DFT results

Formula & Symmetry & Case & Functional & Remark & Result \\
\hline
Ba4Co3O12Y (100) surface & C2/m & top layer O, then Ba & r²SCAN & - & Co magnetic moment (topmost sites, within atomic spheres) 2.05 μB \\
O2RbY & R-3m & chromium on the yttrium site & r2SCAN with HSE06 band edges & - & (0/−1) charge transition level above the VBM 4.28 eV; (0/−1) charge transition level below the CBM 0.88 eV \\
BeMgS2 & I-42d & antisite magnesium on the beryllium sublattice & r2SCAN with HSE06 band edges & - & no. of unpaired electrons for defect charge +1 1; no. of unpaired electrons for defect charge 0 0.00 \\
K2MoO4 (001) surface & C2/m & top layer 2 O, then KMo & r²SCAN & - & O surface-atom displacement along the outward normal, referenced to the slab center -0.07 Å \\
V1.5Ti0.5O3 & C2/c & random solid solution & r2SCAN+U & - & mean absolute spin magnetic moment within V atomic spheres 1.64 μB \\
NiAs-type CrSe (0001) surface & - & top layer a half-occupied layer of Se, then Cr & r²SCAN & - & Se surface-atom displacement along the outward normal, referenced to the slab center -0.18 Å \\
ThCr2Si2-type Co2Si2Sr & - & dilute-limit As incorporation & r²SCAN & it replaces Si & enthalpy of solution at saturation 1.53 eV; solute relaxation volume 1.4 Å³ per solute atom \\
Al2Fe3Si4 (001) surface & Cmcm & top layer a half-occupied layer of FeSi2, then Fe & r²SCAN & - & average surface stress (f_xx + f_yy)/2 (positive in tension) 1.4 N/m \\